First-principles data

crystal & space group & system & theory & remark & result \\
\hline
Rb$_2$Pd$_3$Se$_4$ & Fmmm, No. 69 & - & r²SCAN & - & mass per unit volume 5.42 g/cc; energy relative to competing phases -66 meV atom⁻¹; cohesive energy (E$_{coh}$) 3.49 eV/atom \\
BeZnP$_4$ & P2$_1$/c, No. 14 & - & QSGW with the vertex & - & E$_g$ (QSGW with vertex corrections) 2.09 eV; minimum direct band gap from QSGW with vertex corrections 2.16 eV \\
Bi$_2$Mg$_{10}$Te$_7$ & Imm2, No. 44 & - & r2SCAN+rVV10 & - & mass per unit volume 4.14 g/cc; energy relative to competing phases 37 meV atom⁻¹; cohesive energy (E$_{coh}$) 2.94 eV/atom \\
Ga$_8$Ti$_7$OsO$_{28}$ & P1, No. 1 & - & r²SCAN & - & modulus of elasticity in shear 35 GPa; Young's modulus E 95 GPa \\
Sr2PtGe & Amm2 & - & r2SCAN+rVV10 & - & formation energy per atom -0.79 eV/atom \\
Pt4AgSn5 & Cmcm & - & r²SCAN & - & modulus of elasticity in shear 41 GPa; Young's modulus E 111 GPa \\
ScTi$_2$Ru$_3$ & Cmmm, No. 65 & - & r²SCAN & - & incompressibility 202 GPa \\
Zr$_5$Sb$_4$ & P6$_3$/mcm, No. 193 & - & GGA-PBEsol & - & modulus of elasticity in shear 57 GPa; Young's modulus E 148 GPa \\
La$_2$Ni$_2$Se & R-3m, No. 166 & (0001) surface & r²SCAN & - & γ$_{surf}$ 1.01 J/m² \\
Ti$_4$Au$_6$N$_3$ & R-3m, No. 166 & (0001) surface & r²SCAN & - & workfunction 5.10 eV \\
BaWS$_4$ & I4$_1$/acd, No. 142 & neutral tungsten vacancy (V$_\text{W}$) & r²SCAN & - & change in net spin moment caused by a single vacancy 0.00 μB \\
Sc$_4$Co$_7$Sb$_4$ & P-43m, No. 215 & - & r²SCAN & - & incompressibility 134 GPa \\
ZrGe8Si3Se24 & P1 & - & HSE & - & calculated E$_g$ (direct) 2.16 eV \\
Cu3PSe3S & Pmn21 & - & the study of doping limits (r2SCAN, against HSE06's band edges) & - & n-type pinning energy below the CBM 0.70 eV; lowest Fermi level attainable by p-type doping, referenced to the VBM -0.97 eV \\
TlAl$_3$(BO$_3$)$_4$ & C2/c, No. 15 & - & HSE & - & calculated E$_g$ (direct) 3.77 eV \\
CsLiNi$_{12}$Sb$_2$O$_{18}$ & P1, No. 1 & - & r2SCAN+U & - & incompressibility 93 GPa \\
AcSi3 & R-3m & - & r²SCAN & - & mass per unit volume 5.99 g/cc; energy relative to competing phases 236 meV atom⁻¹; cohesive energy (E$_{coh}$) 4.60 eV/atom; N(E$_F$) 0.44 per eV per atom \\
HgCdZn(SH)S2Cl & P3m1 & (11-20) surface & HSE06, as a correction to r2SCAN+rVV10 & - & ionization energy of the lowest-energy surface (HSE06) 6.22 eV; EA (HSE06) 4.35 eV \\
eta-Ti$_3$Cu$_3$O & - & (100) surface & r²SCAN & - & γ$_{surf}$ 2.10 J/m² \\
RbLa2PS2 & P-3m1 & - & r2SCAN+rVV10 & - & modulus of elasticity in shear 29 GPa; Young's modulus E 74 GPa \\
Ti25Mo5N29 & P4/m & neutral N vacancy & r²SCAN & - & change in net spin moment caused by a single vacancy 1.05 μB \\
RhPO$_4$ & Pnma, No. 62 & (210) surface & r²SCAN & may be polar & γ$_{surf}$ 1.34 J/m² \\
TiTaAuN & R-3m, No. 166 & (0001) surface & r²SCAN & - & r2SCAN molecular adsorption energy of H$_2$O -0.29 eV \\
Hf5MnSb3 & P63/mcm & - & r²SCAN & - & magnetization M 0.19 Bohr magnetons per atom \\
Ba2SrLa5Ga12 & Pmm2 & - & r2SCAN+rVV10 & - & incompressibility 44 GPa \\
CaTeF$_6$ & Fm-3m, No. 225 & - & r2SCAN0 & - & formation energy per atom -2.90 eV/atom \\
LaVO$_4$ & I4$_1$/a, No. 88 & - & r²SCAN & - & modulus of elasticity in shear 48 GPa; Young's modulus E 129 GPa \\
Hf3ZrO8 & P1 & - & an optimally tuned hybrid (PBE-based, with a spin-orbit correction) & - & offset of the lowest direct gap above the band gap, calculated with the optimally tuned hybrid 0.07 eV \\
CsAgHg$_2$Si$_2$Te$_6$ & P-1, No. 2 & - & GGA-PBEsol & - & formation energy per atom -0.22 eV/atom \\
AgCuSc$_2$O$_4$ & R-3m, No. 166 & - & r2SCAN+rVV10 & - & magnetization M 0.00 Bohr magnetons per atom \\
MnRuRh$_2$GaSi & P3m1, No. 156 & (0001) surface & r²SCAN & on the Rh side of (0001), next to Rh & final-state energy for CH$_4$ dissociation onto adjacent sites (r2SCAN) 0.90 eV \\
Mg$_9$In$_2$N$_8$ & C2, No. 5 & - & r²SCAN & - & mass per unit volume 3.65 g/cc; energy relative to competing phases 88 meV atom⁻¹; cohesive energy (E$_{coh}$) 3.74 eV/atom \\